Simulation summary

r2SCAN run on a-InGaZnO4 (low density, 5.53 g/cc), O atom (bonded to 1 Ga and 2 Zn; 2.27 Å from the defect) at an O vacancy with one H 4.3 Å away (charge +1; as H on metal; the missing O was bonded to 3 Ga and 1 Zn; the metals nearest to the vacant site are Ga at 2.1 Å, Zn at 2.2 Å, Ga at 2.4 Å, Ga at 2.5 Å and Ga at 3.1 Å) (remark: not checked against measurements; a learned potential made the glass; the structure isn't a minimum in HSE06; without the cell's charged background, about 0.2 eV higher per unit of positive charge; with the core hole its sign may differ) finished: O 1s BE shift (initial state only) vs. mean O BE of the defect-free film = -0.50 eV, initial-state O 1s core-level binding energy shift relative to the same atom in the defect-free structure = -0.14 eV
r²SCAN+rVV10 run on amorphous SiO2 with one OH group per six Si atoms (Si36O75H6 model), reaction Si-O + H2S → Si-SH + H-O of one molecule with one Si-O bond, one 1.61 Å bond taken as typical, in a 156° Si–O–Si linkage with 4 O on the attacked Si and 2 Si on the leaving-group O, reactant state with the molecule nearby (remark: the glass is a bond-switching model) finished: Si–O distance for the scissile bond (attacked to departing atom) = 1.61 Å, Si–S_mol distance at the attacked Si = 4.02 Å, distance of the transferred hydrogen atom from the molecule's sulfur atom = 1.33 Å, d(O_leaving–H_transferred) = 2.43 Å
HSE06 run on wurtzite GaN [P63mc], Sc on Ga's site next to a vacancy of Ga, in its lowest form at each charge (remark: not checked against measurements) finished: relaxation volume in charge state -2 with the Fermi level at the valence band maximum = 8.8 Å^3, relaxation volume in charge state -2 with the Fermi level at the conduction band minimum = -3.4 Å^3, sensitivity of the defect formation energy to biaxial tensile strain in the (001) plane, charge state -2, electron chemical potential at the VBM = -199 meV/%, strain derivative of the defect formation energy for uniaxial stress along [100] (tensile strain positive), charge state -2, EF at the VBM, minimum over defect orientations = -81 meV/%, maximum strain derivative of the defect formation energy over orientations, uniaxial tension along [100], charge state -2, Fermi level at the VBM = -59 meV/%
rev-vdW-DF2 run on decomposition of adsorbed Co(CO)3(NO) to adsorbed Co(CO)3 and adsorbed NO on Co/Si-terminated CoSi2(110) (remark: this method missed its lab check; the saddle has no imaginary mode on a rigid slab; it probably has a faster way to split) finished: Ea,app (from the gas-phase reactant) = -2.38 eV
PBEsol ΔSCF on HSE06 geometries run on m-phase HfO2(001) on an amorphous SiO2 layer, Si atom (bonded to 3 O at 1.62 to 1.65 Å and 1 Si at 2.32 Å; 1.3 Å from the defect's centre; 5.2 Å into the amorphous SiO2 from the interface) at an O vacancy (charge 0; 6.2 Å into the amorphous SiO2 from the interface) in a stack (remark: atoms' shifts narrowly missed their lab check; one small model of the interface; the frozen core made Si's shifts 12% too large in test molecules) finished: core-level shift (CLS) of Si 2p from its mean binding energy inside the pristine (defect-free) amorphous SiO2 = -0.80 eV, initial-state contribution to the Si 2p core-level shift relative to the mean line position inside defect-free amorphous SiO2 = -0.40 eV, core-hole relaxation contribution to the Si 2p chemical shift vs. the defect-free a-SiO2 interior average = -0.40 eV
ωB97M-V/SMD//B3LYP-D4 run on third intermediate in the aqueous cleavage of the Si-N bond of Si(SiH3)2(NH2)-NHSiH3 (a cluster model of silicon-rich nitride) by HF2⁻, 3 further explicit waters, etchant at 1 mol/L, associative path; at this point: adduct finished: Si(central)–N(leaving) Wiberg index = 0.43, IAO atomic charge at the Si centre = 1.21 e, IAO-derived partial atomic charge on the N being displaced = -0.95 e
r2SCAN run on amorphous In-Ga-Zn-O (In:Ga:Zn = 1:1:4), Zn atom (with a share of the trapped electrons; neighbours O at 2.04, 2.07 and 2.11 Å; nearest metal Zn at 2.67 Å; 1.57 Å from the defect) at an O vacancy with one H 3.4 Å away (charge -1; as H on metal; the missing O was bonded to 1 Ga and 2 Zn; the metals nearest to the vacant site are Zn at 1.6 Å, Zn at 1.7 Å, Zn at 2.1 Å, Zn at 2.2 Å and Zn at 3.3 Å) (remark: such values missed their lab check; a learned potential made the glass; it may ionize in a larger cell; metals trap two of the electrons, and in HSE06 such forms are almost never as stable as charge +1; includes a lasting rearrangement of the glass) finished: zinc-67 quadrupolar coupling C_Q = -11.5 MHz, EFG asymmetry parameter η = 0.81
r²SCAN ΔSCF on HSE06 geometries run on Al2O3 on As-terminated In0.5Ga0.5As(001), added F atom (bonded to 1 Al at 1.77 Å; 0.5 Å into the amorphous Al2O3 from the interface) at an As dangling bond (backed by one Al, one Ga and one In) with added F (charge -2; 0.1 Å into the In0.5Ga0.5As from the interface) in a stack (remark: atoms' shifts narrowly missed their lab check; one small model of the interface; the alloy is an ordered stand-in; the passivant doesn't stay bonded at the defect; the defect has rebonded away from its first site) finished: F 1s line position on the binding-energy scale (In0.5Ga0.5As VBM at zero, calibrated to one measured line) = 684.71 eV
optB86b-vdW on r²SCAN geometries run on MoSi2 (moly disilicide) [I4/mmm], vacancy-assisted Rh migration, starting from an Rh_Si–V_Si pair, whose minimum-energy arrangement puts Rh on the Mo sublattice (remark: not checked against measurements; may not be converged with the cell's size; the host rearranges differently round the pair and the lone vacancy) finished: Eb(solute–vacancy), with Eb > 0 for attraction = 0.83 eV
a mean-field microkinetic model on r²SCAN+rVV10//rev-vdW-DF2 (worse than guessing on published processes) run on thermal ALD cycle Ti(CH3)Cl3 → purge → Si2H6 → purge for Ti5Si3 on the Si/Ti-terminated (0001) surface of Ti5Si3, doses: 10 Pa for 2 s then 100 Pa for 10 s, with 5 s purges (remark: this model missed its lab check; growth from the precursor alone may be false; the model has no sink for the precursor's carbon, so any that stays limits growth; saturation is unsure, as dense layers rebuild the surface; no growth of Ti5Si3, with solid TiC favoured; that may be false, as this functional puts deposition too far uphill) finished: net Si gain per ALD cycle at a substrate temperature of 100 °C = 0.00 atoms/nm², net Ti gain per ALD cycle at a substrate temperature of 100 °C = 0.00 atoms/nm²
r²SCAN on HSE06 geometries run on monoclinic ZrO2 [P21/c], Mg on Zr's site next to a vacancy of O, charge +1, spin 1/2, on the O site with 3 Zr at a mean 2.09 Å, about C1 symmetry, nucleus: O with 3 Zr at 2.05 to 2.20 Å, 2.6 Å from the atom with the most spin (remark: this charge is never the stable one; the sign means little, as η is near 1) finished: ¹⁷O nuclear quadrupole coupling e²Qq/h = -1.55 MHz
rev-vdW-DF2 run on single Ir_Si defect 1.9 Å beneath the Si-terminated TaSi2(10-12) surface (remark: this method missed its lab check on pure metals) finished: reaction energy ΔE for host + Ir(s) → Ir-substituted host + Si(s) = 0.70 eV, ΔE_seg (this site minus the equivalent site at 4.2 Å depth) = -0.55 eV
r²SCAN+rVV10 run on AlN(0001) at θ(F) = 0.75 ML with respect to top-layer Al, with 2.0 × 10¹⁴ HF cm⁻² adsorbed, reaction HF(g) → HF(surface, split or whole), in-plane supercell area: 1.00 nm2 (remark: not checked against measurements; a rebuilt layer, which a real surface needn't reach; the polar slab has an unscreened field) finished: average reaction energy from zero to this coverage = -2.16 eV, average reaction energy from 1.0 per nm² to this coverage = -2.53 eV
RPBE on r²SCAN geometries run on RhAl [Pm-3m], Ga migration by the vacancy mechanism, on Al's site, paired with a vacancy of Al (remark: not checked against measurements) finished: Eb(solute–vacancy), with Eb > 0 for attraction = 0.11 eV
ωB97M-V//ωB97X-D3(BJ) run on gas-phase dissociative ionization GaCl2(hmds) + e⁻ → GaCl2 + hmds⁺ (rearranged) + 2 e⁻, hmds: bis(trimethylsilyl)amido (remark: not checked against measurements) finished: thermochemical onset at 0 K = 9.51 eV
r²SCAN+rVV10 run on hydroxylated rutile SnO2(110) with 4.7 terminal and 4.7 bridging OH groups per nm², reaction O-H* + O-Sn(tBu)(NMe2)2* → (O)2Sn(tBu)(NMe2)* + HNMe2 (later ligand exchange; following O-H* + Sn(tBu)(NMe2)3 → O-Sn(tBu)(NMe2)2* + HNMe2; the grafted Sn is bonded to one O of the surface), 1.29 nm² simulation cell (remark: sensitive to the slab's thickness) finished: interatomic distance of the newly created Sn-O bond in the reaction product = 2.06 Å